Calculated properties

We ran DFT-PBEsol on ZnIn₂SiN₄ (space group I4̄2m, no. 121) and found that its volume is 13 Å³/atom.